PBEsol run on CuHg2GaTe3S (Cm), +3.6% biaxial strain in the (001) plane, other dimensions held (remark: without LO-TO splitting) finished: highest zone-center phonon frequency = 255 cm⁻¹
rVV10 run on W2S3Te (Pm) (remark: without LO-TO splitting) finished: highest zone-center phonon frequency = 391 cm⁻¹
r2SCAN+D3(BJ) run on GaBiTeO6 (P312) (remark: without LO-TO splitting) finished: highest zone-center phonon frequency = 711 cm⁻¹
PBEsol run on HfZrNbN3 (P63mc) (remark: without LO-TO splitting) finished: highest zone-center phonon frequency = 664 cm⁻¹
MACE-MPA-0 (machine-learned potential) run on Co2WTa3 (Fmm2), -0.75% biaxial strain parallel to (001) (remark: without LO-TO splitting) finished: highest zone-center phonon frequency = 236 cm⁻¹
rVV10 run on SnPbS2 (P63mc) (remark: doubtful: it relaxed to a cell whose proportions differ from the given one's by over 8%; without LO-TO splitting) finished: highest zone-center phonon frequency = 272 cm⁻¹
PBEsol run on SnCuAsSe (R3m), fixed CuGeAsSe cell (remark: without LO-TO splitting) finished: highest zone-center phonon frequency = 271 cm⁻¹
MACE-MPA-0 (machine-learned potential) run on HfZrIn (P4/nmm) (remark: without LO-TO splitting) finished: highest zone-center phonon frequency = 158 cm⁻¹